Simulation summary

Task: estimate the r²SCAN result for Mn5Co6Al in Cmmm.
Answer: density of electronic states g(E) within roughly 0.4 eV on either side of the Fermi level 0.658 states/eV per atom, spin polarization near E_F 64.10 % and largest local magnetic moment (spin contribution) 2.998 μB